First-principles data

## Nb5Se4(110) [I4/m] contact to AgInS2(110) [I-42d]
r2SCAN+rVV10 with HSE06 band edges results
remark: this method failed a lab check: a barrier's change between two metals on one substrate
Ec − EF at the interface: 0.283 eV
EF − Ev at the interface: 1.17 eV